DFT results

We ran SevenNet-l3i5 (machine-learned potential) on germanium (111) (13.3 Å film with H-terminated surfaces) and found that its surface formation energy with respect to the bulk and H2 molecules is 0.347 J m-2.